Simulation summary

At the GGA-PBEsol level, F at the H position in perovskite LiNiH₃ (1 in 24) shows a mean distance from the doped site to its 2 nearest neighbours of 1.888 Å and a change in volume per atom of 3.548 %.
According to GAM, rhombohedral ordered Ba₃Mo₁.₅W₀.₅O₉ (R3) has a calculated band gap of 2.8 eV.